Simulation summary

S at the (10-13)[1-210] symmetric tilt grain boundary in hcp Ru (substituting for Ru, 2.25 solute atoms per nm²) was studied in LAK + Landauer transport (remark: the same calculation in r2SCAN missed its lab check on pure metals' clean boundaries; the solute changed the boundary's structure; may not be converged), where its RA_doped − RA_clean equals 0.137 fΩ m², its resistance-area product equals 0.455 fΩ m², its average reflection probability R equals 44.5 % and its area-normalised Landauer conductance, G/A equals 0.9777 ×10¹⁵ S/m².